Relaxed structures from a DFT study of these cases:
- an As vacancy with added 2 H near the interface of Al2O3 on As-terminated In0.5Ga0.5As(001)
- an As vacancy near the interface of Al2O3 on As-terminated In0.5Ga0.5As(001)

They can include metastable forms and reference structures, such as a clean host or a free molecule. Learned potentials proposed many of the starting structures, and made any amorphous part.

A periodic cell (Al58As55Ga24H6In24O81, charge +5), relaxed in r2SCAN:
248
Lattice="11.849 0 0 0 11.7451 0 -0.5169 -0.4714 31.2563" pbc="T T T"
As 7.998 2.137 0.203
As 4.142 4.766 0.219
As 8.274 7.869 0.232
As 0.851 0.696 0.318
As 0.594 6.596 0.287
As 10.608 4.897 0.357
H 5.226 5.822 0.378
As 9.718 9.869 0.595
As 3.717 9.554 0.968
In 6.189 8.957 1.441
In 11.814 2.871 1.549
In 5.723 3.019 1.626
Ga 8.601 0.151 1.75
Ga 2.47 5.828 1.701
In 11.745 8.666 1.814
Ga 9.082 6.023 1.881
Ga 2.54 11.673 1.874
As 3.872 7.668 2.687
As 7.389 4.54 3.013
As 4.136 1.458 3.051
As 10.082 1.587 3.107
As 1.423 4.28 3.243
As 7.367 10.366 3.26
As 1.259 10.259 3.374
As 10.178 7.429 3.492
Ga 2.867 2.928 4.636
Ga 8.686 3.004 4.591
In 5.677 0.056 4.658
In 11.544 0.126 4.711
In 5.897 5.9 4.656
Ga 2.74 8.836 4.668
In 11.74 5.78 4.76
Ga 8.762 8.932 4.771
As 4.186 4.485 6.042
As 1.462 1.499 6.098
As 7.335 1.523 6.062
As 10.039 4.387 6.144
As 1.476 7.325 6.139
As 7.34 7.457 6.143
As 4.137 10.286 6.113
As 10.08 10.366 6.23
Ga 2.791 0.022 7.576
Ga 8.682 0.086 7.607
In 11.7 2.947 7.597
In 5.786 3.004 7.561
Ga 2.829 5.897 7.591
Ga 8.71 5.912 7.584
In 11.722 8.828 7.596
In 5.734 8.88 7.648
As 4.18 1.51 9.014
As 1.452 4.445 9.039
As 10.08 7.378 9.04
As 10.086 1.494 9.056
As 7.356 4.457 9.056
As 4.174 7.336 9.062
As 1.455 10.311 9.056
As 7.367 10.345 9.077
In -0.172 0.009 10.512
In 5.778 0.068 10.535
Ga 2.818 2.966 10.479
Ga 8.744 2.987 10.485
In 11.667 5.889 10.502
Ga 2.811 8.813 10.484
Ga 8.745 8.866 10.53
In 5.75 5.885 10.553
As 1.428 1.526 11.93
As 1.385 7.403 11.946
As 4.227 10.232 11.929
As 7.407 1.547 11.989
As 4.169 4.382 12.026
As 10.116 4.378 11.986
As 7.369 7.367 11.965
As 10.134 10.301 12.036
Ga 2.795 -0.032 13.227
Ga 2.731 5.91 13.335
Ga 8.805 0.112 13.44
Ga 8.728 5.869 13.362
In -0.164 2.903 13.493
In 5.844 2.97 13.52
In 5.816 8.811 13.495
In -0.128 8.833 13.551
As 4.168 1.297 14.764
As 4.082 7.291 14.84
As 7.477 10.37 14.848
As 1.344 4.524 14.936
As 10.027 7.275 14.878
As 1.56 10.396 14.867
As 7.428 4.512 14.998
As 10.203 1.437 15.082
Ga 3.062 3.112 15.858
In 5.704 -0.158 16.338
Ga 2.946 8.923 16.294
Ga 8.899 8.95 16.312
Ga 8.798 3.002 16.408
In 5.681 5.938 16.382
In 11.554 5.941 16.521
In 0.023 -0.063 16.574
H 1.128 1.002 17.505
As 0.857 8.094 17.513
As 4.626 3.723 17.573
As 6.709 8.061 17.55
H 8.443 0.379 17.67
As 7.353 1.439 17.657
As 4.808 9.649 17.919
As 10.774 9.628 17.936
As 10.087 4.493 18.217
H 2.998 1.685 19.036
H 1.189 7.82 18.967
Al 3.069 4.141 19.225
O 0.01 1.903 19.827
O 1.46 4.559 19.838
O 6.878 5.75 19.824
O 9.541 11.353 19.793
O 2.844 2.157 19.885
Al -0.15 3.708 19.899
Al 8.645 5.504 19.941
Al 6.927 7.694 19.944
Al 7.423 1.627 20.069
Al 10.344 1.003 20.322
O 6.925 9.439 20.326
O 4.408 0.196 20.377
O 9.05 2.269 20.361
O 8.773 7.282 20.394
O 3.823 5.011 20.624
Al 5.544 10.639 20.566
Al 8.272 10.555 20.606
Al 1.363 1.192 20.732
O 6.081 2.65 20.721
Al 4.522 1.812 20.769
O 7.033 0.064 20.853
Al 5.494 5.602 20.898
O 5.436 7.354 21.139
O 0.89 11.359 21.118
Al 2.127 5.69 21.177
O 8.859 4.664 21.534
O 2.606 7.377 21.51
O 11.275 3.699 21.704
O 0.365 6.27 21.657
Al 9.737 8.039 21.678
O 11.409 8.696 21.927
Al 9.414 2.931 22.039
O 9.047 9.675 21.954
O 4.675 9.906 22.045
O 10.467 1.154 22.082
Al 4.136 8.174 22.069
O 1.458 2.062 22.293
Al 0.47 10.238 22.325
O 4.264 2.601 22.381
O 6.308 4.961 22.391
Al 1.028 7.748 22.442
Al 6.176 3.151 22.493
O 7.811 2.373 22.719
O 1.935 4.668 22.692
Al 0.124 4.962 22.76
Al 8.021 5.529 22.802
Al 2.693 3.135 22.948
O 9.055 6.989 23.016
O 1.8 9.343 23.048
Al -0.239 2.001 23.064
Al 9.57 10.302 23.483
Al 4.723 10.858 23.603
O 11.244 10.726 23.736
O 5.889 0.651 23.755
O 10.231 2.923 23.799
O 3.99 7.646 23.794
Al 7.54 1.24 24.027
O 8.434 -0.269 24.095
O 3.539 0.439 24.249
O 1.079 7.297 24.184
O 5.947 3.147 24.303
O 8.309 4.7 24.36
O 6.012 9.858 24.422
O 11.419 5.13 24.452
O 0.498 1.345 24.568
Al 4.685 1.792 24.562
O 6.906 6.691 24.631
Al 2.45 8.543 24.606
O 2.979 3.105 24.733
Al 8.627 7.354 24.736
O 8.87 9.114 24.66
Al 5.177 7.056 24.94
O 3.677 9.88 24.909
Al 9.932 4.216 24.978
Al 6.567 4.73 25.045
Al 7.571 10.227 25.043
Al -0.037 -0.213 25.206
O 4.85 5.347 25.288
Al 0.601 6.204 25.499
Al 1.59 2.223 25.626
O 7.91 1.608 25.777
Al 2.997 11.324 25.787
Al 3.413 4.526 25.899
O 1.295 10.648 25.891
O 2.231 5.757 26.048
O 9.668 6.798 25.976
Al 5.203 9.727 26.065
O 4.947 1.854 26.337
O 10.555 0.253 26.392
O 5.156 8 26.437
O 2.121 8.319 26.376
O 0.81 3.383 26.547
O 9.786 3.462 26.55
O 2.489 1.093 26.571
Al 9.5 1.7 26.652
Al 6.571 2.342 26.715
O 6.758 4.113 26.693
O 6.981 10.115 26.658
O 4.323 10.919 27.039
O 0.188 6.664 27.232
O 11.094 9.271 27.261
Al 10.271 7.672 27.393
Al 1.087 9.475 27.389
O 3.478 3.721 27.494
Al 2.121 6.887 27.582
Al 3.555 1.923 27.723
Al 10.719 10.919 27.893
Al 5.143 7.542 28.168
O 8.533 8.348 28.154
Al 7.744 9.92 28.241
Al 1.051 3.505 28.255
Al 6.705 4.809 28.318
O 3.804 6.419 28.285
O 6.926 1.932 28.358
O 9.408 1.879 28.435
Al 9.657 3.678 28.419
O 0.553 11.065 28.412
O 6.566 6.558 28.49
O 9.076 11.093 28.519
O 11.304 4.099 28.798
O 8.383 4.853 28.798
O 1.706 5.172 28.761
O 1.779 8.386 28.756
Al 4.775 11.066 28.802
O 1.923 2.039 28.857
O 10.196 6.722 28.908
O 4.528 1.194 29.017
Al 3.592 4.781 29.015
O 4.675 9.027 29.004
Al -0.098 5.832 29.059
Al 8.381 6.783 29.121
O 6.606 11.019 29.088
Al 8.025 0.741 29.183
O 5.414 3.996 29.189
Al 1.592 0.348 29.515
O 3.028 10.919 29.501
Al 5.761 2.281 29.693
Al 3.025 9.14 29.763
H 9.602 9.6 30.411

A periodic cell (Al58As55Ga24H6In24O81, charge +5), relaxed in r2SCAN:
248
Lattice="11.849 0 0 0 11.7451 0 -0.5169 -0.4714 31.2563" pbc="T T T"
As 7.995 2.13 0.232
As 0.833 0.7 0.267
As 4.169 4.757 0.253
As 8.103 7.827 0.276
H 5.286 5.782 0.385
As 10.708 4.972 0.479
As 0.751 6.627 0.608
As 9.613 9.774 0.632
As 3.425 9.364 0.682
In 11.82 2.814 1.545
In 5.778 8.803 1.564
Ga 2.624 11.504 1.619
In 5.749 2.968 1.702
Ga 8.547 0.074 1.759
Ga 9.006 6.033 1.888
In 11.692 8.72 1.931
Ga 2.673 5.784 1.964
As 4.097 1.355 2.999
As 10.1 1.468 3.107
As 7.407 4.474 3.104
As 4.221 7.265 3.212
As 7.263 10.244 3.199
As 1.436 4.16 3.291
As 1.409 10.206 3.353
As 10.135 7.375 3.535
In 5.66 -0.013 4.612
Ga 8.706 2.901 4.56
In 11.591 -0.036 4.661
Ga 2.863 2.783 4.658
In 11.733 5.704 4.735
In 5.745 5.775 4.681
Ga 2.828 8.701 4.68
Ga 8.649 8.838 4.76
As 1.429 1.376 6.117
As 7.331 1.43 6.053
As 4.177 4.276 6.143
As 10.035 4.308 6.137
As 1.461 7.242 6.145
As 7.297 7.299 6.149
As 4.144 10.226 6.131
As 10.041 10.267 6.189
Ga 8.689 5.831 7.548
In 11.673 8.729 7.546
Ga 2.768 -0.081 7.563
Ga 8.673 -0.004 7.561
In 5.783 2.851 7.589
In 11.684 2.862 7.556
Ga 2.808 5.773 7.554
In 5.731 8.774 7.605
As 4.148 1.386 9.038
As 10.061 1.419 9.037
As 1.42 4.352 9.038
As 4.138 7.255 9.037
As 10.049 7.289 9.037
As 1.412 10.207 9.037
As 7.342 4.371 9.051
As 7.349 10.252 9.057
Ga 2.799 2.881 10.434
Ga 8.725 2.911 10.448
Ga 2.772 8.723 10.439
In 11.652 -0.069 10.456
In 5.749 -0.049 10.499
In 5.725 5.816 10.498
In 11.626 5.794 10.457
Ga 8.705 8.775 10.485
As 1.398 1.453 11.907
As 7.348 1.484 11.947
As 1.351 7.303 11.917
As 4.181 10.146 11.924
As 4.139 4.307 11.985
As 10.079 4.303 11.985
As 7.326 7.295 11.965
As 10.085 10.244 11.994
Ga 2.805 -0.054 13.178
Ga 8.731 0.046 13.346
Ga 2.693 5.803 13.273
Ga 8.675 5.78 13.333
In -0.16 2.855 13.448
In -0.189 8.745 13.445
In 5.808 2.925 13.472
In 5.772 8.754 13.468
As 4.134 1.282 14.784
As 4.037 7.181 14.777
As 9.982 7.208 14.838
As 1.502 10.362 14.796
As 7.433 10.353 14.843
As 1.333 4.441 14.946
As 10.064 1.48 15.024
As 7.364 4.462 15.005
Ga 3.095 3.117 15.907
Ga 2.748 8.742 16.116
Ga 8.789 8.831 16.248
In 11.377 11.307 16.179
In 5.851 0.07 16.337
In 5.575 5.83 16.391
Ga 8.691 2.996 16.475
In 11.49 5.834 16.455
As 4.775 9.595 17.418
As 0.769 7.986 17.492
As 6.646 7.988 17.507
As 4.631 3.682 17.635
H 8.549 0.388 17.809
As 7.454 1.429 17.933
As 10.695 9.498 17.922
As 10.006 4.508 18.235
H 1.165 7.775 18.938
H 4.411 9.671 18.895
Al 3.056 4.038 19.328
O 0.123 1.941 19.808
Al -0.151 3.778 19.841
O 1.435 4.657 19.776
O 6.863 5.899 19.788
O 9.65 11.358 19.823
Al 8.618 5.668 19.928
Al 6.905 7.833 19.932
O 2.92 2.391 20.128
O 6.913 9.612 20.24
O 4.573 0.247 20.389
Al 10.541 0.948 20.366
Al 7.558 1.704 20.433
O 8.763 7.444 20.376
O 3.813 5.169 20.557
Al 8.362 10.594 20.633
Al 4.524 1.902 20.723
O 9.295 2.175 20.657
O 6.106 2.716 20.731
Al 1.546 1.448 20.761
Al 5.475 5.726 20.858
Al 5.724 10.824 20.879
H 2.481 11.013 20.968
O 7.214 0.115 21.144
Al 2.131 5.854 21.073
O 5.453 7.495 21.112
O 1.603 11.414 21.07
O 2.614 7.558 21.425
O 8.756 4.864 21.534
O 11.197 3.863 21.594
O 0.362 6.438 21.576
Al 9.79 8.128 21.68
O 11.44 8.926 21.791
O 11.282 0.505 21.963
O 9.032 9.716 22.009
Al 9.398 3.279 22.067
Al 4.15 8.262 22.076
O 4.7 9.999 22.119
O 6.247 5.061 22.347
Al 0.409 10.528 22.341
O 1.437 2.197 22.388
O 4.305 2.677 22.426
Al 1.032 7.952 22.352
Al 6.129 3.265 22.489
O 7.797 2.455 22.623
O 1.958 4.8 22.574
Al 0.159 5.072 22.639
Al 2.725 3.287 22.929
Al 7.918 5.72 22.883
O 9.118 7.092 23.029
O 1.76 9.532 23.022
Al -0.172 1.818 23.113
O 10.256 2.783 23.635
Al 9.55 10.329 23.559
O 5.868 0.719 23.731
Al 4.727 10.933 23.706
O 4.007 7.682 23.751
O 11.222 10.646 23.895
Al 7.502 1.339 24.007
O 8.437 -0.176 24.086
O 1.101 7.378 24.052
O 3.529 0.498 24.265
O 6.025 3.175 24.29
O 8.372 4.655 24.278
O 11.427 5.121 24.325
O 6.953 6.664 24.448
Al 4.662 1.876 24.547
O 6.047 9.961 24.469
O 0.491 1.283 24.642
Al 2.429 8.636 24.591
O 2.98 3.18 24.712
O 8.834 9.188 24.718
Al 8.652 7.441 24.765
Al 9.994 4.158 24.912
Al 5.192 7.046 24.88
O 3.694 9.919 24.908
Al 6.632 4.707 25.078
Al 7.584 10.351 25.13
Al -0.059 -0.257 25.337
O 4.912 5.346 25.284
Al 0.656 6.244 25.347
Al 1.599 2.26 25.617
Al 3.024 -0.37 25.819
O 7.858 1.622 25.78
Al 3.445 4.57 25.928
O 1.344 10.667 25.919
O 2.247 5.782 25.959
O 9.54 6.78 26.038
Al 5.235 9.727 26.106
O 4.91 2.001 26.319
O 2.148 8.348 26.326
O 10.474 0.218 26.425
O 5.222 7.977 26.364
O 0.78 3.436 26.484
O 9.815 3.407 26.473
O 2.497 1.15 26.574
Al 9.447 1.664 26.676
O 6.824 4.13 26.717
O 7.006 10.09 26.723
Al 6.544 2.365 26.767
O 0.166 6.778 26.945
O 4.427 11.046 26.954
O 11.065 9.274 27.233
Al 10.406 7.576 27.381
Al 1.064 9.485 27.36
O 3.395 3.792 27.532
Al 1.999 6.902 27.557
Al 3.497 1.994 27.776
Al 10.654 10.875 27.947
Al 5.118 7.546 28.122
Al 1.027 3.588 28.197
O 3.749 6.447 28.236
Al 6.721 4.854 28.346
O 8.56 8.353 28.281
Al 7.727 9.895 28.337
O 6.889 1.948 28.396
O 9.349 1.902 28.425
Al 9.647 3.678 28.375
O 0.485 11.099 28.371
O 6.55 6.586 28.477
O 9.037 11.101 28.584
O 1.72 8.415 28.683
Al 4.768 11.139 28.748
O 1.871 2.106 28.821
O 11.279 4.037 28.841
O 8.413 4.877 28.807
O 1.585 5.275 28.776
O 4.651 9.101 28.816
O 4.511 1.263 29.024
O 10.314 6.699 28.953
Al 3.562 4.857 29.058
O 6.578 11.055 29.107
Al 7.968 0.738 29.232
O 5.401 4.041 29.172
Al 8.442 6.803 29.2
O 2.971 11.006 29.238
Al 1.532 0.392 29.448
Al -0.189 5.663 29.55
Al 2.995 9.243 29.628
Al 5.734 2.337 29.745
H 9.557 9.49 30.464

A periodic cell (Al58As55Ga24H6In24O81, charge +5), relaxed in r2SCAN:
248
Lattice="11.849 0 0 0 11.7451 0 -0.5169 -0.4714 31.2563" pbc="T T T"
As 7.958 2.152 0.188
As 4.123 4.758 0.198
As 8.256 7.847 0.226
As 0.852 0.697 0.319
As 0.559 6.571 0.289
As 10.578 4.867 0.355
H 5.21 5.805 0.389
As 9.694 9.848 0.594
As 3.704 9.539 0.954
In 6.172 8.931 1.442
In 11.796 2.853 1.557
In 5.687 2.989 1.604
Ga 8.573 0.132 1.732
Ga 2.447 5.805 1.688
In 11.714 8.633 1.816
Ga 9.057 5.987 1.88
Ga 2.521 11.644 1.875
As 3.856 7.643 2.666
As 7.359 4.496 3.007
As 4.12 1.423 3.051
As 10.056 1.553 3.101
As 1.414 4.255 3.245
As 7.354 10.335 3.26
As 1.236 10.221 3.368
As 10.152 7.388 3.494
Ga 2.843 2.88 4.635
Ga 8.653 2.954 4.589
In 5.653 0.01 4.659
In 11.506 0.071 4.703
In 5.883 5.825 4.679
Ga 2.715 8.789 4.655
In 11.714 5.736 4.762
Ga 8.735 8.882 4.772
As 1.435 1.435 6.088
As 7.314 1.465 6.072
As 10.016 4.33 6.141
As 4.165 4.416 6.061
As 1.458 7.274 6.139
As 7.322 7.396 6.149
As 4.109 10.231 6.108
As 10.061 10.303 6.237
Ga 2.754 -0.046 7.576
Ga 8.652 0.01 7.611
In 5.762 2.931 7.583
In 11.671 2.874 7.585
Ga 2.806 5.837 7.593
Ga 8.687 5.842 7.591
In 5.696 8.808 7.636
In 11.698 8.759 7.609
As 4.148 1.425 9.024
As 1.429 4.366 9.026
As 10.069 1.411 9.052
As 7.34 4.387 9.074
As 4.159 7.261 9.071
As 10.058 7.298 9.056
As 1.435 10.233 9.076
As 7.33 10.255 9.074
In 11.637 -0.082 10.526
In 5.727 -0.048 10.537
Ga 2.791 2.898 10.476
Ga 8.727 2.89 10.482
In 11.645 5.787 10.502
Ga 2.801 8.732 10.503
Ga 8.687 8.763 10.535
In 5.732 5.814 10.576
As 1.407 1.443 11.926
As 1.398 7.275 11.941
As 7.354 1.451 11.96
As 4.144 4.299 12.032
As 10.108 4.261 11.993
As 7.333 7.279 12.026
As 4.211 10.123 11.986
As 10.056 10.215 12.027
Ga 2.799 -0.072 13.234
Ga 8.664 -0.02 13.433
Ga 8.708 5.729 13.369
Ga 2.757 5.828 13.388
In -0.185 8.697 13.447
In -0.148 2.815 13.517
In 5.791 2.85 13.508
In 5.787 8.712 13.61
As 4.227 1.145 14.83
As 10.068 7.112 14.835
As 1.488 10.281 14.771
As 7.417 4.323 14.992
As 1.4 4.372 14.993
As 4.093 7.132 14.964
As 7.481 10.247 14.978
As 10.076 1.387 15.051
Ga 3.119 2.941 15.914
Ga 2.837 8.836 16.234
In 11.377 11.185 16.198
Ga 8.849 8.595 16.372
Ga 8.684 2.848 16.524
In 5.884 5.845 16.472
In 11.536 5.753 16.508
In 5.7 11.406 16.547
As 0.819 7.913 17.476
As 6.74 8.041 17.472
As 4.582 3.638 17.707
H 8.42 0.275 17.97
As 7.354 1.354 17.977
As 10.745 9.389 17.953
As 4.025 9.991 18.026
H 2.92 11.065 18.078
As 10.029 4.41 18.245
H 1.225 7.694 18.92
Al 3.049 4.075 19.426
Al 4.762 1.944 19.666
O 1.425 4.66 19.844
O 9.691 11.305 19.835
O 0.213 1.893 19.857
Al -0.121 3.711 19.882
Al 8.619 5.661 19.874
O 6.854 5.871 19.851
Al 6.922 7.819 19.855
O 4.681 0.294 20.05
O 3.039 2.406 20.135
O 6.925 9.588 20.201
Al 10.6 0.889 20.36
O 8.798 7.41 20.36
Al 7.561 1.719 20.572
O 9.359 2.128 20.641
O 3.804 5.216 20.62
Al 8.348 10.584 20.612
O 6.04 2.727 20.689
Al 5.676 10.813 20.695
Al 1.706 1.421 20.761
Al 5.476 5.752 20.925
H 2.444 10.894 20.883
O 7.186 0.081 21.12
Al 2.111 5.876 21.129
O 5.454 7.511 21.143
O 1.631 11.385 21.083
O 8.806 4.832 21.487
O 2.566 7.575 21.485
Al 9.793 8.128 21.647
O 11.242 3.796 21.66
O 0.323 6.432 21.654
O 11.437 8.929 21.803
O 11.288 0.46 21.99
Al 9.427 3.249 22.026
Al 4.131 8.3 22.049
O 9.022 9.703 21.993
O 4.629 10.072 22.021
Al 0.4 10.53 22.343
O 1.487 2.172 22.378
Al 6.053 3.231 22.442
O 6.276 5.043 22.406
Al 0.986 7.947 22.42
O 7.77 2.416 22.477
O 1.952 4.811 22.615
Al 0.167 5.052 22.696
O 4.355 2.795 22.804
Al 7.978 5.685 22.814
Al 2.721 3.294 22.977
O 9.106 7.092 23.003
Al -0.15 1.829 23.061
O 1.723 9.524 23.081
Al 9.532 10.35 23.525
O 10.22 2.734 23.634
Al 4.706 10.944 23.63
O 5.888 0.669 23.746
O 3.993 7.711 23.754
O 11.201 10.615 23.918
O 8.423 -0.137 24.028
Al 7.486 1.411 23.987
O 1.025 7.392 24.157
O 3.521 0.493 24.255
O 6.273 3.069 24.332
O 8.42 4.682 24.251
Al 4.68 1.872 24.429
O 11.441 5.073 24.394
O 5.99 9.903 24.395
O 6.961 6.663 24.53
O 0.47 1.288 24.622
Al 2.399 8.639 24.61
Al 8.658 7.465 24.718
O 8.779 9.22 24.691
O 2.789 3.24 24.776
Al 9.993 4.097 24.884
Al 5.188 7.046 24.864
O 3.663 9.927 24.906
Al 6.655 4.726 25.006
Al 7.516 10.398 25.017
O 4.883 5.316 25.203
Al -0.06 -0.256 25.312
Al 0.568 6.251 25.461
Al 1.532 2.264 25.646
Al 3 -0.358 25.791
O 7.912 1.587 25.786
Al 3.398 4.572 25.876
O 9.71 6.904 25.936
O 2.206 5.802 26.012
Al 5.189 9.741 26.04
O 1.325 10.667 25.954
O 4.899 1.983 26.242
O 5.191 7.993 26.37
O 2.119 8.349 26.378
O 10.543 0.256 26.47
O 9.785 3.427 26.481
O 2.463 1.141 26.579
Al 6.55 2.386 26.643
O 0.695 3.362 26.591
O 6.952 10.191 26.639
Al 9.471 1.676 26.68
O 6.801 4.162 26.67
O 4.33 10.962 27.016
O 0.175 6.698 27.213
O 11.103 9.314 27.299
Al 10.278 7.724 27.387
Al 1.099 9.508 27.42
O 3.442 3.779 27.481
Al 2.102 6.911 27.558
Al 3.546 1.988 27.679
Al 10.713 10.941 27.971
Al 5.139 7.558 28.115
O 8.511 8.391 28.138
O 3.794 6.442 28.243
Al 7.72 9.963 28.217
O 6.889 1.96 28.302
Al 1.018 3.53 28.273
Al 6.708 4.84 28.296
O 9.371 1.923 28.447
Al 9.644 3.707 28.374
O 6.562 6.587 28.464
O 0.556 11.093 28.455
O 9.053 11.125 28.55
O 11.27 4.146 28.801
O 8.39 4.894 28.766
O 1.682 5.211 28.753
O 1.781 8.403 28.761
Al 4.765 11.112 28.772
O 1.914 2.085 28.877
O 10.188 6.777 28.901
O 4.675 9.043 28.95
O 4.508 1.239 28.968
Al 3.572 4.818 28.998
Al -0.115 5.872 29.05
Al 8.37 6.824 29.1
O 6.584 11.058 29.079
Al 7.978 0.776 29.168
O 5.406 4.036 29.159
Al 1.61 0.388 29.525
O 3.044 10.942 29.5
Al 5.742 2.32 29.648
Al 3.044 9.157 29.747
H 9.587 9.574 30.412

A periodic cell (Al58As55Ga24H6In24O81, charge +4, net moment 1 μB), relaxed in r2SCAN:
248
Lattice="11.849 0 0 0 11.7451 0 -0.5169 -0.4714 31.2563" pbc="T T T"
As 7.99 2.133 0.226
As 4.165 4.754 0.244
As 0.838 0.704 0.264
As 8.102 7.824 0.274
H 5.281 5.78 0.381
As 10.695 4.955 0.471
As 0.736 6.613 0.604
As 9.611 9.772 0.634
As 3.42 9.361 0.676
In 11.814 2.808 1.555
In 5.77 8.797 1.573
Ga 2.62 11.498 1.623
In 5.744 2.964 1.706
Ga 8.545 0.07 1.763
Ga 9.003 6.023 1.888
In 11.686 8.709 1.936
Ga 2.666 5.776 1.96
As 4.093 1.348 3.003
As 10.095 1.461 3.114
As 7.401 4.47 3.108
As 4.214 7.255 3.215
As 7.26 10.239 3.202
As 1.433 4.156 3.296
As 1.403 10.198 3.355
As 10.129 7.365 3.537
In 5.657 -0.019 4.623
Ga 8.7 2.896 4.573
In 11.587 -0.043 4.675
Ga 2.857 2.777 4.67
In 11.73 5.699 4.748
In 5.739 5.768 4.693
Ga 2.822 8.693 4.69
Ga 8.646 8.829 4.771
As 1.424 1.37 6.128
As 7.327 1.424 6.063
As 10.032 4.3 6.146
As 4.14 10.217 6.138
As 4.173 4.266 6.153
As 1.458 7.235 6.156
As 7.293 7.293 6.158
As 10.038 10.258 6.199
Ga 2.764 -0.091 7.582
Ga 8.67 -0.012 7.579
In 5.776 2.84 7.609
In 11.678 2.856 7.578
Ga 2.803 5.762 7.573
Ga 8.687 5.824 7.565
In 11.671 8.722 7.569
In 5.728 8.769 7.623
As 4.134 7.246 9.047
As 4.144 1.373 9.054
As 10.059 1.408 9.053
As 1.415 4.344 9.056
As 7.34 4.361 9.061
As 10.048 7.279 9.051
As 1.411 10.198 9.054
As 7.342 10.25 9.071
In 5.745 -0.056 10.533
In 11.654 -0.076 10.486
Ga 2.785 2.86 10.46
Ga 8.719 2.901 10.471
In 5.722 5.806 10.514
In 11.629 5.793 10.491
Ga 2.769 8.708 10.465
Ga 8.708 8.775 10.502
As 1.396 1.436 11.941
As 1.339 7.314 11.948
As 4.176 10.133 11.943
As 7.353 1.47 11.971
As 4.132 4.296 11.989
As 10.083 4.286 11.997
As 7.326 7.29 11.966
As 10.081 10.237 12.011
Ga 2.765 -0.114 13.23
Ga 2.683 5.791 13.283
Ga 8.679 5.778 13.336
Ga 8.76 0.053 13.394
In -0.202 2.806 13.492
In 5.802 2.915 13.483
In 5.778 8.743 13.486
In -0.189 8.779 13.503
As 4.128 1.264 14.777
As 4.033 7.169 14.78
As 9.984 7.203 14.84
As 1.323 4.418 14.94
As 7.448 10.332 14.854
As 1.433 10.394 14.871
As 7.356 4.464 14.998
As 10.119 1.379 15.085
Ga 3.065 3.075 15.919
Ga 2.726 8.746 16.088
In 5.829 0.028 16.324
Ga 8.86 8.862 16.272
Ga 8.726 2.965 16.387
In 5.573 5.829 16.404
In 11.495 5.828 16.454
In -0.119 -0.114 16.677
As 4.753 9.57 17.42
As 0.771 7.969 17.493
As 6.645 7.991 17.498
As 4.622 3.672 17.63
H 8.542 0.372 17.761
As 7.455 1.422 17.864
As 10.693 9.463 17.954
As 9.995 4.494 18.223
H 1.196 7.708 18.924
H 4.389 9.67 18.899
Al 3.05 4.045 19.316
O 0.121 1.965 19.825
Al -0.159 3.79 19.83
O 1.432 4.666 19.775
O 6.852 5.885 19.782
O 9.631 11.372 19.803
Al 8.61 5.657 19.909
Al 6.896 7.826 19.915
O 2.926 2.403 20.127
O 6.904 9.606 20.235
Al 10.541 0.952 20.336
Al 7.558 1.68 20.327
O 4.566 0.254 20.383
O 8.742 7.43 20.378
O 9.276 2.167 20.648
O 3.809 5.171 20.557
Al 8.356 10.589 20.61
Al 1.553 1.452 20.737
Al 4.537 1.914 20.702
O 6.135 2.703 20.726
Al 5.472 5.722 20.856
Al 5.719 10.826 20.857
H 2.479 11.015 20.95
O 7.209 0.119 21.112
Al 2.127 5.858 21.066
O 5.45 7.49 21.113
O 1.603 11.419 21.063
O 2.61 7.562 21.426
O 8.755 4.856 21.522
O 11.193 3.86 21.594
O 0.358 6.442 21.578
Al 9.788 8.129 21.654
O 11.436 8.931 21.792
O 11.273 0.502 21.949
O 9.028 9.717 21.991
Al 9.388 3.268 22.056
Al 4.15 8.266 22.066
O 4.7 10.005 22.11
O 6.252 5.058 22.346
Al 1.027 7.957 22.347
Al 0.406 10.537 22.325
O 1.447 2.192 22.375
O 4.319 2.682 22.412
Al 6.15 3.256 22.483
O 1.955 4.801 22.57
Al 0.155 5.071 22.631
O 7.813 2.475 22.67
Al 2.733 3.287 22.906
Al 7.926 5.72 22.862
O 9.123 7.092 23.017
O 1.756 9.54 23.016
Al -0.169 1.825 23.086
Al 9.553 10.325 23.54
O 10.262 2.785 23.631
O 5.876 0.724 23.734
O 4.005 7.696 23.747
Al 4.73 10.942 23.692
O 11.221 10.649 23.888
Al 7.515 1.332 24.006
O 8.444 -0.182 24.084
O 1.1 7.389 24.051
O 3.534 0.509 24.255
O 6.01 3.193 24.29
O 8.375 4.677 24.278
O 11.426 5.128 24.321
O 6.949 6.676 24.444
Al 4.667 1.888 24.536
O 6.046 9.963 24.459
O 0.492 1.291 24.624
Al 2.429 8.647 24.579
O 2.981 3.189 24.697
Al 8.656 7.436 24.75
O 8.837 9.184 24.703
Al 9.994 4.155 24.895
Al 5.192 7.061 24.873
O 3.694 9.932 24.899
Al 6.628 4.723 25.062
Al 7.588 10.343 25.117
Al -0.059 -0.245 25.321
O 4.908 5.363 25.281
Al 0.652 6.252 25.34
Al 1.6 2.268 25.597
Al 3.024 -0.358 25.806
O 7.861 1.625 25.779
Al 3.442 4.579 25.912
O 1.343 10.681 25.913
O 2.244 5.792 25.954
O 9.54 6.797 26.037
Al 5.234 9.739 26.095
O 4.91 2.007 26.314
O 2.152 8.362 26.319
O 10.482 0.231 26.42
O 5.218 7.991 26.359
O 0.783 3.441 26.474
O 9.816 3.416 26.465
O 2.496 1.162 26.562
Al 9.45 1.673 26.669
O 6.822 4.144 26.705
O 7.008 10.096 26.713
Al 6.544 2.378 26.755
O 0.169 6.79 26.94
O 4.424 11.055 26.948
O 11.068 9.286 27.23
Al 10.407 7.589 27.376
Al 1.067 9.498 27.352
O 3.396 3.804 27.52
Al 2.002 6.916 27.545
Al 3.501 2.004 27.76
Al 10.659 10.889 27.94
Al 5.118 7.558 28.115
Al 1.03 3.595 28.186
O 3.748 6.46 28.231
Al 6.721 4.866 28.333
O 8.562 8.365 28.282
Al 7.729 9.907 28.327
O 9.351 1.914 28.419
O 6.89 1.964 28.386
Al 9.648 3.69 28.365
O 0.49 11.111 28.368
O 6.551 6.598 28.468
O 9.039 11.114 28.575
O 1.723 8.428 28.675
Al 4.769 11.151 28.74
O 1.874 2.115 28.813
O 11.281 4.048 28.83
O 8.413 4.889 28.795
O 1.588 5.282 28.768
O 4.652 9.112 28.814
O 10.317 6.709 28.948
O 4.512 1.275 29.014
Al 3.56 4.866 29.047
O 6.58 11.067 29.095
Al 7.968 0.752 29.223
O 5.402 4.055 29.164
Al 8.443 6.813 29.195
O 2.974 11.017 29.238
Al 1.536 0.403 29.445
Al -0.182 5.674 29.537
Al 2.997 9.253 29.626
Al 5.733 2.35 29.737
H 9.553 9.492 30.465
